Calculated properties

⅔ Cl + ⅓ NC on Si(111) by HSE06 → E_vac − E_VBM 7.18 eV, electron affinity (E_vac − E_C) 6.06 eV
silicon (111) surface strained by −1.5% with CH3 groups on two thirds of its sites and iodine on the rest by r²SCAN → E_vac − E_VBM 4.51 eV, electron affinity (E_vac − E_C) 3.90 eV
⅔ CH3 + ⅓ SiH3 on Si(111) at +0.5% strain by r²SCAN → E_vac − E_VBM 4.35 eV
⅔ H + ⅓ OH on diamond (111) at −1.5% strain by r²SCAN → E_vac − E_VBM 3.82 eV, electron affinity (E_vac − E_C) -0.582 eV
silicon (111) surface strained by −1% with hydrogen on two-thirds of its sites and bromine on the rest by HSE06 → E_vac − E_VBM 5.45 eV, electron affinity (E_vac − E_C) 4.41 eV
Ge(111) with mixed As/CN/P termination (1/3 ML each) under +0.5% strain by HSE06 → E_vac − E_VBM 7.00 eV, electron affinity (E_vac − E_C) 6.39 eV
⅔ N + ⅓ Cl on diamond (111) at −2% strain by HSE06 → E_vac − E_VBM 7.13 eV, electron affinity (E_vac − E_C) 1.79 eV
⅔ H + ⅓ SH on Ge(111) at −1.5% strain by HSE06 → E_vac − E_VBM 4.80 eV, electron affinity (E_vac − E_C) 4.11 eV